First-principles data

According to r²SCAN+D4, the P4Se5(100) surface (#33) (remark: perhaps lowered by a distortion) has a surface energy γ of 0.10 J m-2.
At the r²SCAN level, the LiSi2P3(100) surface (#36) shows a surface energy γ of 0.70 J m-2.
According to r²SCAN, GaIr2O6 (P42/mnm) (remark: the magnetic order is undecided) has a largest site-resolved magnetic moment of 0.20 μB, a saturation magnetization of 0.00 T, an unsigned degree of spin polarisation at E_F of 0.00 % and an energy by which FM order is favored over the best competing order of -1 meV per magnetic atom.
At the r²SCAN level, Ga4Ti2Sc (#139) (spin-paired calculation) shows an incompressibility of 110 GPa.